First-principles data

one Mo adatom on pseudomorphic 2 ML Mo/W(110) | RPBE (remark: the same calculation in r2SCAN+rVV10 missed its lab check on metal adatoms; the added element's arrangement is assumed) | adatom adsorption energy, E_ads = E(slab+atom) − E(slab) − E(atom) -4.663 eV
isolated Co adatom on Cu(100) covered with 0.25 ML of I | RPBE (remark: the same calculation in r2SCAN+rVV10 missed its lab check on metal adatoms; the added element's arrangement is assumed) | adatom adsorption energy, E_ads = E(slab+atom) − E(slab) − E(atom) -2.862 eV
a single Cu adatom on one layer of pseudomorphic Pt on Ru(0001) | RPBE (remark: the same calculation in r2SCAN+rVV10 missed its lab check on metal adatoms; the added element's arrangement is assumed) | adatom adsorption energy, E_ads = E(slab+atom) − E(slab) − E(atom) -2.457 eV
isolated Cu adatom on Ir(111) covered with 0.25 ML of O | PBEsol (remark: the same calculation in r2SCAN+rVV10 missed its lab check on metal adatoms; the added element's arrangement is assumed) | adatom adsorption energy, E_ads = E(slab+atom) − E(slab) − E(atom) -3.194 eV